formula	space group	system	theory	result
Sr₆Mg₂₃ (111) surface	Fm3̄m, #225	terminated by 2 Mg (out of 3 Mg), with Mg beneath	DFT-r2SCAN	work function φ 3.4 eV
AgCd₂InS₄	I4̄2m, #121	yttrium at the cadmium position (YCd), at the chemical potential limit most favorable to the defect	r²SCAN+rVV10 with HSE06 band edges	formation energy at the VBM for charge state +1 0.15 eV; formation energy at the VBM for charge state 0 1.89 eV
BaHf₄S₈ (0001) surface	R3̄m, #166	terminated by half a layer of Ba, with 4 S beneath	r²SCAN+rVV10	work function φ 1.9 eV
InCl3	R-3	-	r²SCAN+rVV10	vertical distance between the top and bottom atoms of a layer 2.89 Å; single-layer strain on separation from the parent crystal 0.2 %; interlayer d-spacing of the bulk 5.92 Å; shortest interlayer contact 3.68 Å